Formula; Case; Theory; Remark; Quadrupole coupling C_Q of ¹¹⁵In [MHz]
low-density a-InGaZnO₄ (ρ = 4.75 g/cm³); "In atom (bonded to 6 O; 2.83 Å from the defect) at interstitial H (charge +1; as a hydroxyl; nearest metals Zn at 2.5 Å, In at 2.6 Å, Zn at 2.6 Å, In at 2.8 Å and In at 3.0 Å)"; LAK on r2SCAN geometries; "such values missed their lab check, which had only other elements; a learned potential made the glass"; 130